Computed values

Formula	Symmetry	System	measured	Theory	Remark	Result
Zn6Cu4PdNi	I4/mmm	-	-	DFT-r2SCAN	-	atomic volume 12.6 Å^3/atom
Al2YBP4	Imm2	-	-	DFT-PBEsol	-	formation energy per atom -0.17 eV per atom
cubic CoO	Fm-3m	-0.8% biaxial strain in the (110) plane	unstrained CoO (Fm-3m): density = 6.39 g/cm³ (293 K)	DFT-PBEsol	not the ground state	density ρ 6.892 g/cm^3; mean distance to the closest neighbouring atom 2.063 angstrom; smallest first-neighbour distance of cobalt 2.063 angstrom; maximum first-shell Co–neighbour separation r_max 2.092 angstrom; strain perpendicular to the (110) plane 2.003 %
K2GeF6	P-3m1	+2.4% biaxial strain in the (0001) plane	-	vdW-DF-cx	-	elastic strain energy 3.663 meV per atom; avg. in-plane stress (+ = tension) 1.570 GPa
Hg2Pt4Gd2As3	I41/amd	-	-	PBE+U	-	formation energy per atom -0.56 eV per atom
Sn2N2BrI	Pmm2	-	-	r²SCAN+D3(BJ)	-	formation energy per atom -0.26 eV per atom
AlAsSiS	P3m1	+1% biaxial strain in the (0001) plane	-	PBEsol+D3(BJ)	-	CBM effective mass 0.42 mₑ
Ga4Pt4PdNi3	Cm	-	-	SevenNet-l3i5 (machine-learned potential)	-	atomic volume 14.2 Å^3/atom